DFT results

| compound | system | functional | remark | result |
|---|---|---|---|---|
| In in place of Si at the interface of NiSi(100) on Si(111) | 1.3×10¹⁴ per cm² | HSE06 | an idealized interface; the same calculation in r2SCAN failed its lab check | Schottky barrier height for electrons, φ_Bn 0.48 eV; hole Schottky barrier height 0.67 eV |
| amorphous Sc0.8B0.2O1.5/GaN | - | r²SCAN with hybrid band edges | a learned potential made the glass; this method failed a lab check: barrier for electrons | ΔE_c (barrier for electrons) 2.095 eV |